First-principles data

When K2MnCl4Br2 (I4/mmm) is calculated with HSE06, the largest on-site spin moment is 3.321 μB.
When BaCrP2O7 (P-1) is calculated with r²SCAN, the largest on-site spin moment is 3.303 μB.
We ran r2SCAN+rVV10 on K3CrH6 (Fm-3m) and found that its largest on-site spin moment is 2.995 μB.
When ZrMoO4 (Cmmm) is calculated with HSE06, the largest on-site spin moment is 1.299 μB.
We ran rev-vdW-DF2 on a sheet of PuOI (P4/nmm) (2 layers) and found that its largest on-site spin moment is 4.996 μB.
We ran SCAN+rVV10 on Rb2NaMnO4 (P2_1/m) and found that its largest on-site spin moment is 1.627 μB.
When CaCrF5 (C2/c) is calculated with PBEsol+U, the largest on-site spin moment is 2.801 μB.
When Mn2HfWO8 (Cmmm) is calculated with SCAN+rVV10 (remark: not the ground state), the largest on-site spin moment is 3.666 μB.
We ran vdW-DF-cx on the (100) surface of Tl2MnSiSe4 (I-42m) (4.0 Å film) (remark: not the ground state) and found that its largest on-site spin moment is 4.418 μB.
We ran DD-RSH-CAM on a neutral In vacancy (site 4 of 8) in In8Te3Se4S (P3m1) (48-atom cell) and found that its largest on-site spin moment is 0.105 μB.
We ran N12 on kieserite-type H2MnSeO5 (remark: not the ground state) and found that its largest on-site spin moment is 4.458 μB.
When a (001) slab of ferropseudobrookite (FeTi2O5) (t_film = 20.0 Å) is calculated with r2SCAN+rVV10, the largest on-site spin moment is 3.544 μB.